| Crystal | Case | Theory | Remark | new V-H bond length in the product [Å] |
|---|---|---|---|---|
| α-cristobalite SiO2(101) with 4.9 single silanols per nm² | reaction O-V(NMe2)3* → O-VH(NMe2)2* + MeN=CH2 (β-hydride elimination; following O-H* + V(NMe2)4 → O-V(NMe2)3* + HNMe2; the grafted V is bonded to one O of the surface), 1.63 nm² cell | r2SCAN+rVV10 | the reference surface isn't in its lowest form | 1.66 |